Formula & Space group & Case & Theory & Remark & Initial-state part of the Al 2p shift (relative to the perfect crystal) [eV] \\
\hline
rhombohedral LAO & R$\bar{3}$c & Cu substitutional on Al, charge +2, atom: Al with 6 O at 1.86 to 1.99 Å, 3.9 Å from the defect & r²SCAN ΔSCF & such values missed their lab check, which had only other elements; the ground state's spin is unsure & 0.32 \\